{"compound": "LiScCl4", "space_group": "P2/m", "method": "rVV10", "cell volume per atom [Å3/atom]": 22.6}
{"compound": "GaGe5", "space_group": "P-3m1", "method": "HSE06", "calculated band gap Eg [eV]": 0.00}